Computed values

individual Mo adatom on Pt(111) in the presence of 0.25 ML of coadsorbed I | PBEsol (remark: functionals disagree on its spin; the added element's arrangement is assumed) | closest Pt separation at the energetically most favourable adsorption site 2.33 Å | had at the global-minimum site (zero at the clean surface's outermost atom) -0.38 Å | atoms-in-molecules (AIM) charge at the lowest-energy site 1.07 e | magnitude of the Hirshfeld atomic spin population N↑ − N↓ of the adatom at the minimum-energy site 0.00 Bohr magnetons